First-principles data

crystal	symmetry	theory	remark	enthalpy of formation [eV/atom]
Sn2S3Se	P3m1	PET-OMat-S (machine-learned potential)	doubtful: it includes the strain energy of another functional's geometry	-0.08